r²SCAN+U predicts that TiVO₃ [No. 148] has a total magnetic moment per atom of 0.00 μ_B/atom.
r²SCAN+rVV10 gives Te2S6 [P21/c] an E_form of 0.05 eV/atom.
r²SCAN+U predicts that NiSb2O6 [P42/mnm] has an E_form of -1.62 eV/atom.
r2SCAN meta-GGA predicts that the (100) surface of As2O3F4 [C2/c] has a surface energy σ of 0.03 J/m^2.
HSE06 hybrid DFT predicts that B₄CN₄ [No. 164] has a calculated energy band gap of 0.00 eV.
a learned potential, on a structure that the potential relaxed and DFT didn't gives V7Co5H10 [P-4m2] a volume after relaxation with a machine-learning interatomic potential instead of DFT of 7.99 Å³/atom, an energy of formation ΔEf from a machine-learned interatomic potential at the geometry optimized with that potential rather than DFT of -0.119 eV/atom and a MLIP energy above competing phases (MLIP-relaxed structure, no DFT relaxation) of 70 meV/atom.
r²SCAN+rVV10 gives W₂Te₃ [No. 148] an average volume per atom of 25.3 Å³/atom.
r2SCAN meta-GGA predicts that Sr₄ZnO₅ [No. 63] has an E_form of -2.63 eV/atom.